DFT (LDA) gives BaSrRu2O6 (Imm2) (remark: doubtful: it includes the strain energy of another functional's geometry) an excess enthalpy over a mechanical mixture of Imma SrRuO3 and Imma BaRuO3 of 9.942 meV/atom.